{"compound": "trigonal Be₂NOF₅", "space_group": "P3, No. 143", "method": "r2SCAN+rVV10", "density ρ [g cm⁻³]": 2.28, "formation energy with respect to competing phases [meV atom⁻¹]": 23, "E_coh [eV atom⁻¹]": 4.70}
{"compound": "cubic Gd₃ScO", "space_group": "Pm3̄m, No. 221", "method": "DFT-r2SCAN", "density ρ [g cm⁻³]": 7.42, "formation energy with respect to competing phases [meV atom⁻¹]": 116, "E_coh [eV atom⁻¹]": 4.96, "DOS at EF [per eV per atom]": 0.98}
{"compound": "trigonal GaAlGeSiAs₂", "space_group": "P3m1, No. 156", "method": "DFT-r2SCAN", "density ρ [g cm⁻³]": 4.30, "formation energy with respect to competing phases [meV atom⁻¹]": 25, "E_coh [eV atom⁻¹]": 3.79}
{"compound": "tetragonal SrPbIn₄I₈", "space_group": "I4̄, No. 82", "method": "r2SCAN+rVV10", "density ρ [g cm⁻³]": 5.56, "E_coh [eV atom⁻¹]": 2.78}
{"compound": "K3CuO", "space_group": "Pm-3m", "method": "DFT-r2SCAN", "density ρ [g cm⁻³]": 2.24, "formation energy with respect to competing phases [meV atom⁻¹]": 255, "E_coh [eV atom⁻¹]": 2.32}
{"compound": "orthorhombic LiSc₂O₃", "space_group": "Immm, No. 71", "method": "DFT-r2SCAN", "density ρ [g cm⁻³]": 3.91, "formation energy with respect to competing phases [meV atom⁻¹]": 37, "E_coh [eV atom⁻¹]": 6.23, "DOS at EF [per eV per atom]": 0.25}
{"compound": "tetragonal Ta₂Mo₃", "space_group": "I4/mmm, No. 139", "method": "DFT-r2SCAN", "density ρ [g cm⁻³]": 13.13, "formation energy with respect to competing phases [meV atom⁻¹]": -5, "E_coh [eV atom⁻¹]": 6.73, "DOS at EF [per eV per atom]": 0.55}
{"compound": "monoclinic Pb₄MgSe₅", "space_group": "C2/m, No. 12", "method": "r2SCAN+rVV10", "density ρ [g cm⁻³]": 7.60, "formation energy with respect to competing phases [meV atom⁻¹]": 29, "E_coh [eV atom⁻¹]": 3.57}
{"compound": "monoclinic LiMg₂Be₈AlN₈", "space_group": "C2/m, No. 12", "method": "DFT-HSE06", "density ρ [g cm⁻³]": 3.07, "formation energy with respect to competing phases [meV atom⁻¹]": 19}
{"compound": "rhombohedral MgNiO₃", "space_group": "R3̄, No. 148", "method": "DFT-r2SCAN", "density ρ [g cm⁻³]": 4.69, "formation energy with respect to competing phases [meV atom⁻¹]": 16, "E_coh [eV atom⁻¹]": 4.72}
{"compound": "orthorhombic hafnium carbodiimide", "space_group": "Pbcn, No. 60", "method": "r2SCAN+rVV10", "density ρ [g cm⁻³]": 4.08, "formation energy with respect to competing phases [meV atom⁻¹]": 47, "E_coh [eV atom⁻¹]": 6.54}
{"compound": "cubic Mg₆SiO₈", "space_group": "Fm3̄m, No. 225", "method": "DFT-r2SCAN", "density ρ [g cm⁻³]": 3.50, "formation energy with respect to competing phases [meV atom⁻¹]": 45, "E_coh [eV atom⁻¹]": 5.49}
{"compound": "corundum-type Mg₄Ta₂O₉", "method": "DFT-r2SCAN", "density ρ [g cm⁻³]": 6.22, "formation energy with respect to competing phases [meV atom⁻¹]": -24, "E_coh [eV atom⁻¹]": 6.31}
{"compound": "trigonal PbBiTe₄", "space_group": "P3̄m1, No. 164", "method": "DFT-r2SCAN", "density ρ [g cm⁻³]": 7.25, "formation energy with respect to competing phases [meV atom⁻¹]": 32, "E_coh [eV atom⁻¹]": 2.61}
{"compound": "cubic Ta₄W₃Sn", "space_group": "Im3̄m, No. 229", "method": "r2SCAN+rVV10", "density ρ [g cm⁻³]": 16.81, "formation energy with respect to competing phases [meV atom⁻¹]": 80, "E_coh [eV atom⁻¹]": 7.79, "DOS at EF [per eV per atom]": 0.27}
{"compound": "rhombohedral Cs₅Tl₃Ni₈Cr₁₂O₄₈", "space_group": "R3, No. 146", "method": "r2SCAN+U", "density ρ [g cm⁻³]": 4.68, "formation energy with respect to competing phases [meV atom⁻¹]": 0}